amorphous InGaZnO₄ cooled from the melt at 270 K/ps, In atom (bonded to 5 O; 3.81 Å from the defect) at an O vacancy holding one H (charge +1; as H on metal; the missing O was bonded to 2 In, 1 Ga and 1 Zn; nearest metals Ga at 1.8 Å, In at 2.2 Å, In at 2.3 Å, Zn at 2.4 Å and In at 3.6 Å); r2SCAN (remark: such values missed their lab check, which had only other elements; a learned potential made the glass; the sign means little, as η is near 1); nuclear quadrupole interaction constant C_Q(¹¹⁵In) 241 MHz; asymmetry ηQ of the quadrupole coupling tensor 0.90